the Ga_Si substitutional defect near the Si3N4/GaN interface, polar-face model (1.7 Å into the amorphous Si3N4 from interface 1, the Ga face, (0001), of GaN against Si3N4, at a site bonded to 4 N, Fermi level at the VBM of GaN, against α-Ga and Si) was studied in HSE06 (remark: one site in one model; a hybrid's energy for a metal is a doubtful reference; not checked against measurements), where its ΔHf (q = +1) equals 3.35 eV, its ΔHf (q = 0) equals 3.73 eV and its ΔHf (q = -1) equals 4.55 eV.
Within r2SCAN+rVV10//rev-vdW-DF2, CH3C(CH3)NC(CH3)NCH(CH2)CH2(ads) on NiAl(100) with Al termination (remark: the same calculation in rev-vdW-DF2 missed its lab check) is found to have a ΔEf (vs. CH4(g), NH3(g), H2(g)) of 5.03 eV.
Within HISS, interstitial H in the GeO2/Ge(111) interface region (interface 1, 2.9 Å on the Ge side, 1 Ge coordination for charge +1, 1 Ge coordination for charge -1, EF = EV of Ge, μ referenced to H2 molecules) (remark: one site in one model; not checked against measurements) is found to have a ΔHf (q = 0) of 1.20 eV and a ΔHf (q = -1) of 1.82 eV.
Within r2SCAN+rVV10//rev-vdW-DF2, SiH3 adsorbed on Si-terminated NbSi2(10-12) precovered with 16.9 Nb per nm² (1.53 nm² cell) (remark: the same calculation in rev-vdW-DF2 missed its lab check on clean surfaces; the surface itself rearranges; the layer rearranges into a lower form than its reference; an adsorbed state may be short-lived; the layer is metastable) is found to have a reaction energy of formation from gaseous SiH4 and gaseous H2 of -2.45 eV and an adsorption energy relative to that on the clean surface (positive = destabilized) of -1.48 eV.
Al(CH3)3Cl on Al/Cu-terminated θ-CuAl2(101) was studied in optB88-vdW//rev-vdW-DF2 (remark: the same calculation in rev-vdW-DF2 missed its lab check), where its formation energy w.r.t. Al(s) + CH4(g) + HCl(g) + H2(g) equals -0.45 eV.
Ge on Si's site near the interface of SiO2 on Si0.5Ge0.5(001) strained to Si (2.2 Å into the amorphous SiO2 from interface 1, at a site bonded to 4 O, Fermi level at the VBM of Si0.5Ge0.5, against Ge and Si) was studied in HISS (remark: one site in one model; not checked against measurements), where its ΔHf (q = 0) equals 3.89 eV.
an O vacancy in amorphous In-Sn-Zn oxide (In:Sn:Zn = 1:1:1) (mean over sites, Fermi level at the conduction band minimum, against ½O2) was studied in DD-PBE0 (remark: a learned potential made the glass; not checked against measurements; some of its traps are shallow in r2SCAN, and may ionise in a larger cell), where its charged-state formation energy (q = 0) equals 3.39 eV.
Zr(CH3O)(MeCp)2 adsorbed on Si-terminated ZrSi2(021) (axes c < a < b) was studied in RPBE//rev-vdW-DF2 (remark: the same calculation in rev-vdW-DF2 missed its lab check), where its formation energy w.r.t. Zr(s) + CH4(g) + H2O(g) + H2(g) equals 12.98 eV.
atomic boron adsorbed on rhodium (111) with boron preadsorbed at 23.5 atoms/nm² (1.57 nm² of surface per periodic cell) was studied in r2SCAN+rVV10//rev-vdW-DF2 (remark: the same calculation in rev-vdW-DF2 missed its lab check on clean surfaces; the surface itself rearranges; the layer has a lower arrangement that the search missed; the search may have missed a lower arrangement of the layer; the slab's lower magnetic state isn't used), where its reaction energy of formation from gaseous BH3 and gaseous H2 equals -1.49 eV.
Within HISS, an O-vacancy defect near the HfO2(100) (orthorhombic)/SiO2 (amorphous) interface (5.7 Å into the orthorhombic HfO2 from interface 2, at a site bonded to 3 Hf, Fermi level at the VBM of orthorhombic HfO2, against O2 molecules) (remark: one site in one model; not checked against measurements) is found to have a ΔHf (q = +1) of 2.29 eV, a ΔHf (q = 0) of 7.05 eV, a ΔHf (q = -1) of 13.18 eV and a ΔHf (q = -2) of 19.26 eV.
Within r2SCAN+rVV10//rev-vdW-DF2, CH3O adsorbed on Hf/N-terminated HfN(100) (remark: the same calculation in rev-vdW-DF2 missed its lab check) is found to have a ΔEf (vs. CH4(g), H2O(g), H2(g)) of -0.89 eV.
OH adsorbed on Si-terminated IrSi(011) (axes b < a < c) precovered with 5.1 OH per nm² (1.57 nm² of surface per periodic cell) was studied in rev-vdW-DF2 (remark: this method missed its lab check on clean surfaces; the layer rearranges into a higher form than its reference, and a lower one may exist), where its reaction energy of formation from gaseous H2O and gaseous H2 equals -0.07 eV and its adsorption energy relative to that on the clean surface (positive = destabilized) equals 1.18 eV.
CH3CC* on Al/Rh-terminated RhAl(110) precovered with 15.8 Al*/nm² (1.01 nm² of surface per periodic cell) was studied in rev-vdW-DF2 (remark: this method missed its lab check on clean surfaces; the surface itself rearranges), where its reaction energy of formation from gaseous CH4 and gaseous H2 equals 3.81 eV and its adsorption energy relative to that on the clean surface (positive = destabilized) equals 0.36 eV.
interstitial H in the HfSiO4/Si(001) interface region (0.2 Å into the amorphous HfSiO4 from interface 1, the upper (001) face of Si against HfSiO4, bonded to 1 Hf + 1 Si at charge +1, bonded to 1 Si at charge -1, Fermi level at the VBM of Si, against H2 molecules) was studied in HSE06 (remark: one site in one model; its rebonding leaves an atom further out short of a bond; not checked against measurements), where its ΔHf (q = 0) equals 1.14 eV.
Within rev-vdW-DF2, CH2C on the (100) surface of iridium (remark: this method missed its lab check) is found to have a reaction energy of formation from gaseous CH4 and gaseous H2 of 1.34 eV.
SiHI2 adsorbed on Si-terminated PtSi(011) (axes b < a < c) precovered with 3.8 CH3 per nm² (1.58 nm² cell) was studied in rev-vdW-DF2 (remark: this method missed its lab check on clean surfaces), where its ΔEf (vs. HI(g), SiH4(g), H2(g)) equals -2.65 eV and its adsorption energy relative to that on the clean surface (positive = destabilized) equals 0.00 eV.
Si(CH3)2 on the (111) surface of platinum was studied in r2SCAN+rVV10//rev-vdW-DF2 (remark: the same calculation in rev-vdW-DF2 missed its lab check), where its ΔEf (vs. CH4(g), SiH4(g), H2(g)) equals -1.91 eV.
Zn on Hf's site near the interface of amorphous HfO2 on amorphous InGa3Zn2O8 (0.1 Å into the amorphous InGa3Zn2O8 from interface 1, at a site bonded to 6 O, Fermi level at the VBM of amorphous InGa3Zn2O8, against hcp Zn and hcp Hf) was studied in HISS (remark: one site in one model; includes a wider rearrangement of the stack; not converged with the cell's size; a hybrid's energy for a metal is a doubtful reference; not checked against measurements), where its ΔHf (q = +2) equals 5.85 eV, its ΔHf (q = +1) equals 6.55 eV, its ΔHf (q = 0) equals 8.86 eV and its ΔHf (q = -1) equals 11.05 eV.
an O vacancy holding one H in amorphous In-Y oxide (In:Y = 5:1) (averaged over sites, EF = CBM, ½O2 and ½H2 references) was studied in HSE06 (relaxed in HSE06) (remark: a learned potential made the glass; not checked against measurements; some of its traps are shallow in r2SCAN, and may ionise in a larger cell), where its charged-state formation energy (q = -1) equals 4.64 eV.
Within r2SCAN, near-interfacial O_i defect in an a-Al2O3/a-SiO2 stack (site in a-Al2O3 at 5.5 Å from interface no. 2, bound to 1 O in the +2 state and to 2 Al in the -2 state, Fermi energy at the a-Al2O3 valence band edge, vs. O2 molecules) (remark: one site in one model; includes a wider rearrangement of the stack; not converged with the cell's size; not checked against measurements) is found to have a ΔHf (q = +1) of -0.69 eV and a ΔHf (q = 0) of 0.05 eV.
Within r2SCAN, interstitial hydrogen near the interfaces of a ZrO2/SiO2 bilayer dielectric on Si(001) (1.0 Å into the amorphous ZrO2 from interface 3, the second interface of SiO2 with ZrO2, bonded to 1 O at charge +1, bonded to 2 Zr at charge -1, Fermi level at the VBM of Si, against H2 molecules) (remark: one site in one model; not converged with the cell's size; its depth differs with its charge; not checked against measurements) is found to have a ΔHf (q = -1) of 0.48 eV.
Within HSE06, interstitial O near the interface of Hf0.5Zr0.5O2/SiO2 on Si(001) (4.6 Å into the amorphous Hf0.5Zr0.5O2 from interface 3, the second interface of SiO2 with Hf0.5Zr0.5O2, bonded to 1 Hf + 2 Zr at charge -2, Fermi level at the VBM of Si, against O2 molecules) (remark: one site in one model; not converged with the cell's size; not checked against measurements) is found to have a ΔHf (q = -2) of -2.64 eV.
Within r2SCAN, an H interstitial near the Al2O3/Al0.25Ga0.75N(0001) interface (0.9 Å into the Al0.25Ga0.75N from interface 2, the N face, (000-1), of Al0.25Ga0.75N against Al2O3, bonded to 1 N at charge +1, bonded to 2 Al at charge -1, Fermi level at the VBM of Al0.25Ga0.75N, against H2 molecules) (remark: one site in one model; its depth differs with its charge; not checked against measurements) is found to have a ΔHf (q = -1) of 3.80 eV.
incoming N atom adsorbed on Mo(110) with 2.7 CH2CHCH2 per nm² already on the surface (1.12 nm² of surface per periodic cell) was studied in r2SCAN+rVV10//rev-vdW-DF2 (remark: the same calculation in rev-vdW-DF2 missed its lab check on clean surfaces), where its reaction energy of formation from gaseous NH3 and gaseous H2 equals -0.98 eV and its adsorption energy relative to that on the clean surface (positive = destabilized) equals -0.03 eV.